{"formula": "monoclinic Rb2YBiTe4", "sg": "P2/m", "xc": "DFT-r2SCAN", "remark": "without LO-TO splitting", "highest phonon wavenumber at q = 0 (without LO–TO splitting) [cm^-1]": 162}
{"formula": "tetragonal Ga2Al2B3As7", "sg": "I-4m2", "xc": "DFT-r2SCAN", "E_form [eV atom⁻¹]": -0.16}
{"formula": "rhombohedral AgB", "sg": "R-3m", "xc": "BEEF-vdW", "N(E) within ~0.2 eV of EF [states/eV per atom]": 0.265}
{"formula": "monoclinic NbPt2Se4Te2", "sg": "C2/m", "xc": "rVV10", "frequency of the lowest Γ-point optical mode (negative values denote imaginary frequencies) [cm^-1]": -140.3}
{"formula": "tetragonal Au2InZn3", "sg": "P-4m2", "case": "on the lattice of Au2InAl3", "xc": "optB88-vdW", "N(E) within ~0.2 eV of EF [states/eV per atom]": 0.355}
{"formula": "rhombohedral NaLaS2 (sodium lanthanum sulfide)", "sg": "R-3m", "xc": "DFT-r2SCAN", "cell length a [Å]": 4.225, "cell parameter along the c axis [Å]": 19.84, "ρ [g/cm^3]": 3.671, "average distance from each atom to its closest neighbor [Å]": 2.923, "mean nearest-neighbour (NN) distance of sulfur for a coordination number of 6 [Å]": 2.948}
{"formula": "cubic InAlO3", "sg": "Pm-3m", "xc": "DFT-PBEsol", "incompressibility [GPa]": 195}
{"formula": "monoclinic La3BiO3", "sg": "C2/m", "xc": "DFT-r2SCAN", "orientationally averaged effective hole mass (harmonic average) [m_0]": 0.311}
{"formula": "LiNbO3-type zinc metagermanate", "xc": "DFT-PBEsol", "ε∞ (isotropic average)": 4.848, "long-wavelength refractive index n∞ averaged over polarisation directions": 2.202, "extraordinary minus ordinary refractive index": -0.022}
{"formula": "monoclinic AuBS2", "sg": "P21", "case": "on the lattice of AgBS2", "xc": "SCAN0", "calculated Eg^dir [eV]": 2.403}
{"formula": "Hf2PbGeO8", "sg": "Cmmm", "xc": "DFT-PBEsol", "aggregate shear-wave velocity VS [km/s]": 3.232, "θD^el [K]": 469.4}
{"formula": "tetragonal BeTe (beryllium telluride)", "sg": "P42/mnm", "case": "+2% uniaxial strain along [110], other dimensions held", "xc": "r2SCAN+D4", "E(ε) − E(0) [meV/atom]": 2.418, "σ (uniaxial, tension positive) [GPa]": 1.646}